Calculated properties

compound, space group, system, functional, remark, result
CrB-type NiB, -, "point defect Ga_Ni, 1 in 12", DFT-LDA, -, density of states within about 0.4 eV of the Fermi energy 0.397 states/eV per atom
VAlO3, P21/m, "(100) surface, 19.6 Å film", HSE06 hybrid DFT, not the ground state, specific surface energy 1.6 J m-2
titanium gallium carbide Ti₂GaC, R3m, "(11-20) slab, 9.1 Å film", PET-OMAD-S (machine-learned potential), -, specific surface energy 2.4 J m-2
Sc3Cu3SiGe2, P-62m, "(10-10) surface, 22.2 Å film", DFT (PBEsol), -, density of states within about 0.2 eV of the Fermi energy 0.272 states/eV per atom
Y2IrPt3Al4, P-4m2, "Ga substituting for Al (site 1 of 3), 1 in 16", r2SCAN meta-GGA, -, density of states within about 0.4 eV of the Fermi energy 0.507 states/eV per atom
Be2C, Fm-3m, -, WC, -, average electron effective mass 0.30 m_0
ordered In₀.₂₅Al₀.₇₅Sb₀.₂₅As₀.₇₅, Pmm2, -, HSE06 hybrid DFT, -, calculated electronic band gap 1.5 eV
Pt-Cu-In compound Pt₂CuIn₄, R-3m, "(11-20) slab, 4.3 Å film", MACE-MPA-0 (machine-learned potential), -, specific surface energy 0.7 J m-2